r²SCAN predicts that Ti3C2O (C2/m, monoclinic) has a shear modulus of 174 GPa, a modulus of elasticity in tension of 424 GPa, a Poisson's coefficient ν of 0.22, a calculated density of 5.07 g/cm³, a bulk modulus (K) of 250 GPa and a universal anisotropy of 0.00.

r²SCAN gives CaIrPtSi2 (P4/nmm, tetragonal) a shear modulus of 65.7 GPa, a modulus of elasticity in tension of 173 GPa, a Poisson's coefficient ν of 0.31, a calculated density of 9.46 g/cm³, a bulk modulus (K) of 153 GPa and a universal anisotropy of 0.08.

r2SCAN+U predicts that BiMnO(AsO4) (P-1, triclinic) has a shear modulus of 31.4 GPa, a modulus of elasticity in tension of 80.5 GPa, a Poisson's coefficient ν of 0.28, a calculated density of 6.25 g/cm³, a bulk modulus (K) of 57.0 GPa and a universal anisotropy of 2.1.

r²SCAN gives ScPtGaAl (Amm2, orthorhombic) a shear modulus of 61.7 GPa, a modulus of elasticity in tension of 159 GPa, a Poisson's coefficient ν of 0.29, a calculated density of 8.20 g/cm³, a bulk modulus (K) of 125 GPa and a universal anisotropy of 0.72.

r²SCAN predicts that CuGePS (R3m, rhombohedral) has a shear modulus of 46.8 GPa, a modulus of elasticity in tension of 119 GPa, a Poisson's coefficient ν of 0.27, a calculated density of 4.42 g/cm³, a bulk modulus (K) of 86.4 GPa and a universal anisotropy of 0.56.

r²SCAN gives ErCo2Ge2 (I4/mmm) a shear modulus of 72.9 GPa, a modulus of elasticity in tension of 184 GPa, a Poisson's coefficient ν of 0.26, a calculated density of 9.24 g/cm³, a bulk modulus (K) of 127 GPa and a universal anisotropy of 0.11.

r²SCAN gives Mn2SnS4 (Cmmm, orthorhombic) a shear modulus of 36.8 GPa, a modulus of elasticity in tension of 91.5 GPa, a Poisson's coefficient ν of 0.24, a calculated density of 4.21 g/cm³, a bulk modulus (K) of 58.3 GPa and a universal anisotropy of 0.20. When Mn2SnS4 (tetragonal) is measured, the density is 4.15 g/cm³ (calculated from X-ray cell).

r²SCAN gives NbRh6Sn (P4/mmm, tetragonal) a shear modulus of 123 GPa, a modulus of elasticity in tension of 315 GPa, a Poisson's coefficient ν of 0.28, a calculated density of 11.6 g/cm³, a bulk modulus (K) of 244 GPa and a universal anisotropy of 0.32.